DFT results

| compound | space group | system | theory | remark | result |
|---|---|---|---|---|---|
| the gas-phase protolysis Ru(NH2)Cl3 + NH3 → Ru(NH2)2Cl2 + HCl | - | - | transition-state theory with Eckart tunneling on ωB97M-V//ωB97X-D3(BJ) | this method missed its lab check on rates; the pair may be trapped as a complex | log10 of the reaction probability per collision (100 °C, high-pressure limit) -5.7; log10 of the reaction probability per collision (200 °C, high-pressure limit) -5.5; log10 of the reaction probability per collision (300 °C, high-pressure limit) -5.3; log10 of the reaction probability per collision (400 °C, high-pressure limit) -5.2 |
| amorphous ternary oxide containing indium and zinc in a mole ratio of 1 to 3 | - | O atom (bonded to 4 Zn; 3.25 Å from the defect) at an O vacancy (charge 0; the missing O was bonded to 1 In and 3 Zn; nearest metals Zn at 1.8 Å, Zn at 1.9 Å, In at 2.2 Å, Zn at 2.8 Å and Zn at 3.4 Å) | LAK on r2SCAN geometries | such values missed their lab check; a learned potential made the glass | quadrupole coupling C_Q of ¹⁷O -1.45 MHz |
| monoclinic hafnium dioxide | P2₁/c, no. 14 | palladium at the hafnium position, charge -1, spin 1/2, about C1 symmetry, nucleus: O with 3 Hf at 2.14 to 2.25 Å and 1 Pd at 2.16 Å, 2.16 Å from the atom with the most spin | DD-PBE0 on HSE06 geometries | - | isotropic ¹⁷O hyperfine coupling a -10.5 MHz; axial ¹⁷O hyperfine coupling b (A∥ = a + 2b) -3.39 MHz; quadrupole coupling eQVzz/h of ¹⁷O -3.18 MHz; net spin on the atom (in its Voronoi cell) 0.016 electrons |
| HI adsorbed on Al-terminated RuAl(100) precovered with 13.0 O per nm² | - | 1.07 nm² cell | rev-vdW-DF2 | the surface itself rearranges; the layer rearranges into a lower form than its reference; the layer has a lower arrangement that the search missed; may include a further rebuilding of the surface | net Bader charge on the adsorbate 0.03 e; work function change on adsorption -0.15 eV; highest harmonic wavenumber of the adsorbate 2168 cm-1 |
| AlCl₃ on AlCl-precovered Ir(111) (4.8 AlCl/nm²) | - | 1.03 nm² surface supercell | optB88-vdW//rev-vdW-DF2 | the same calculation in rev-vdW-DF2 missed its lab check on clean surfaces; an adsorbed state may be short-lived | adsorption energy (negative if bound) -2.22 eV; change in adsorption energy from the clean surface (positive if weaker) -0.18 eV |
| chlorinated rutile TiO2(110), with 2.6 terminal Cl and 2.6 bridging Cl per nm² | - | recoil ejection of Cl from the surface, Cl recoil perpendicular to and away from the surface, outermost site, 1 Cl–Ti surface bond, cell area 1.15 nm², 0 K | r2SCAN | - | length of its Cl-Ti bond to the surface (before the kick) 2.21 Å; Bader charge of the kicked Cl (before the kick) -0.49 e; mean Bader charge of the Ti bonded to it (before the kick) 2.22 e |
| cubic elemental silver | Fm3̄m, no. 225 | interstitial B at the 1/2⟨110⟩ edge dislocation, b = 1/2⟨110⟩, line direction ⟨112⟩, slip plane (111), defect spacing of 9.9 Å along the line | RPBE on PBEsol geometries | the same calculation in r2SCAN missed its lab check | binding energy to the dislocation (positive if they attract) 0.20 eV |
| hexagonal aluminum nitride | P6₃mc, no. 186 | cleavage through a sheet of Bi on N sites in the (10-10) plane, wurtzite, 1.62 Bi atoms/nm² (1 per 4 primitive surface cells), charge-neutral supercell, cleaved across an interlayer spacing of 1.79 Å, both faces terminated by Al and N, Bi at the relaxed surface after cleavage | r2SCAN | may depend on the slab's thickness; may be a surface state | depth of the highest filled level below the vacuum level (of the face with Bi) 4.51 eV |